Computed values

| Compound | Space group | System | Functional | Remark | Defect formation energy [eV] |
|---|---|---|---|---|---|
| Hf5ZrN4O6 | Cm, monoclinic | neutral vacancy on the Hf sublattice (site 4 of 5), 32-atom supercell, elemental reference states | HSE06 | doubtful: it includes the strain energy of another functional's geometry | 14.36 |
| Cs5CuBi2 | R-3m | neutral Bi-on-Cu antisite, 32-atom cell, from the pure elements | SevenNet-0+D3(BJ) (machine-learned potential) | - | -0.91 |
| NbPt9Zn2 | P4/mmm, tetragonal | neutral vacancy on the Pt sublattice (site 3 of 4), 24-atom supercell, elemental reference states | r2SCAN+SOC | doubtful: it includes the strain energy of another functional's geometry | 1.65 |
| MgZr2Ti | P4/mmm, tetragonal | neutral H interstitial, 36-atom supercell, elemental reference states | LDA | doubtful: it includes the strain energy of another functional's geometry | -1.10 |
| MgVI4 | - | neutral I-on-vanadium antisite in a sheet, 36-atom supercell, elemental reference states | HSE06 | - | 5.55 |
| Ti5NbC2N4 | P3m1 | neutral Ti vacancy (site 4 of 5), 48-atom cell, from the pure elements | PBEsol | - | 4.18 |
| TiRhCo2 | P4/mmm, tetragonal | neutral Ti-on-Rh antisite, 32-atom supercell, elemental reference states | SevenNet-0 (machine-learned potential) | - | 0.24 |
| RbKSb2S4 | C2, monoclinic | neutral vacancy on the Rb sublattice, 32-atom supercell, elemental reference states | r2SCAN | - | 3.66 |
| LaF2I | R-3m | neutral I vacancy, 32-atom cell, from the pure elements | r2SCAN | doubtful: it includes the strain energy of another functional's geometry | 3.56 |
| Ga2Al3P5 | I-4m2, tetragonal | neutral Ga-on-Al antisite (site 2 of 2), 50-atom supercell, elemental reference states | r2SCAN | - | 0.45 |
| Hf2PtSe4Te2 | - | neutral Pt-on-Se antisite (site 3 of 4) in a sheet, 27-atom supercell, elemental reference states | PBEsol | - | 1.61 |
| CdZn2STe2 | I-4m2, tetragonal | neutral Cd-on-Zn antisite, 30-atom supercell, elemental reference states | r2SCAN+D3(BJ)-ATM | doubtful: it includes the strain energy of another functional's geometry | 0.02 |
| Y2CuZnAs2O2 | P-4m2 | neutral Cu-on-Y antisite, 32-atom cell, from the pure elements | r2SCAN | - | 7.80 |
| ZrMnZn4 | F-43m | neutral O interstitial, 24-atom cell, from the pure elements | HSE06 | doubtful: it includes the strain energy of another functional's geometry | -2.51 |
| Hf3WAl8 | Cm, monoclinic | neutral Hf-on-Al antisite (site 1 of 4), 36-atom supercell, elemental reference states | HSE06 | doubtful: it includes the strain energy of another functional's geometry | 1.23 |
| Ni2AgTe3 | P-3m1 | neutral Ag vacancy, 36-atom cell, from the pure elements | HSE06 | doubtful: it includes the strain energy of another functional's geometry | 0.21 |
| YAg7Al5 | C2, monoclinic | neutral Al-on-Ag antisite (next to 5 Ag, 5 Al and 2 Y), 26-atom supercell, elemental reference states | HSE06 | doubtful: it includes the strain energy of another functional's geometry | 0.21 |
| SrCuGe | P63/mmc, hexagonal | neutral vacancy on the Ge sublattice, 24-atom supercell, elemental reference states | SevenNet-l3i5 (machine-learned potential) | - | 1.54 |
| Y2PtN2 | I4/mmm, tetragonal | neutral vacancy on the N sublattice, 25-atom supercell, elemental reference states | PET-MAD-S 1.6 (machine-learned potential) | - | 2.42 |
| RbAg3Te2 | P-3m1, trigonal | neutral vacancy on the Te sublattice, 36-atom supercell, elemental reference states | PBEsol | - | 2.01 |
| Li5HF4 | R-3m | neutral Li vacancy (site 2 of 3), 40-atom cell, from the pure elements | HSE06 | doubtful: it includes the strain energy of another functional's geometry | 4.32 |
| Yb4As3 | I-43d | neutral Xe interstitial, 28-atom cell, As-rich | PET-OMat-S (machine-learned potential) | - | 7.68 |
| MgZr3C2 | P63/mmc, hexagonal | neutral C self-interstitial, 36-atom supercell, elemental reference states | PET-MAD-S 1.6 (machine-learned potential) | - | -0.08 |
| Hf8CN7 | P2/m, monoclinic | neutral vacancy on the N sublattice (site 3 of 5), 32-atom supercell, elemental reference states | PBEsol | - | 3.63 |
| Mg2Zn3SSe4 | R3m, rhombohedral | neutral vacancy on the Se sublattice (next to 4 Mg), 40-atom supercell, elemental reference states | WC | doubtful: it includes the strain energy of another functional's geometry | 3.64 |
| Sr5Au2Ga | Fmmm, orthorhombic | neutral vacancy on the Sr sublattice (4-fold site), 32-atom supercell, elemental reference states | PET-OMat-S (machine-learned potential) | - | 0.59 |
| Hf3Ta2Ge3 | P63/mcm, hexagonal | neutral vacancy on the Ta sublattice, 32-atom supercell, elemental reference states | rev-vdW-DF2 | doubtful: it includes the strain energy of another functional's geometry | 1.39 |
| MnCo4Ga3 | R-3m, rhombohedral | neutral vacancy on the Mn sublattice, 32-atom supercell, elemental reference states | PBEsol | - | 1.90 |
| Ba2AgGa4Ge3 | P-4m2, tetragonal | neutral vacancy on the Ba sublattice, 30-atom supercell, elemental reference states | r2SCAN+D3(BJ)-ATM | - | 3.08 |
| anti-K2NiF4-type K4OBr2 | - | neutral H interstitial, 35-atom supercell, elemental reference states | LDA | doubtful: it includes the strain energy of another functional's geometry | -0.53 |
| Ti3Mo2Si3 | Amm2, orthorhombic | neutral vacancy on the Ti sublattice (8-fold site), 32-atom supercell, elemental reference states | PBEsol | - | 2.58 |
| SrIr2Si2 | I4/mmm | neutral Si vacancy, 45-atom cell, from the pure elements | HSE06 | doubtful: it includes the strain energy of another functional's geometry | 3.63 |